First-principles data

Task: estimate the HSE06 ΔSCF on r2SCAN+rVV10 geometries result for a surface Al atom (bonded to 5 O; 2.5 Å below the adsorbate-free surface's top heavy atom) beside reacted InMe3 (split into C2H6In (on O) and CH3 (on Al)) on bare amorphous Al2O3 (coverage 0.90 per nm²) (remark: its lab check passed, but had no case like this; one small patch, and a learned potential made the glass; other products may be lower).
Answer: Al 2p3/2 core-level shift with respect to the substrate line 0.55 eV

Q: What does PBEsol ΔSCF on r2SCAN+rVV10 geometries give for a surface Al atom (bonded to 3 N, and to Cl of the adsorbate; level with the adsorbate-free surface's top heavy atom; one of 2 alike) beside reacted Si2Cl6 (split into Cl4Si2 (on Al and N) and 2 × Cl (on Al)) on bare AlN(10-10) (coverage 1.08 per nm²) (remark: its lab check passed, but had no case like this; other products may be lower)?
A: The Al 2p3/2 core-level shift with respect to the substrate line is 1.61 eV.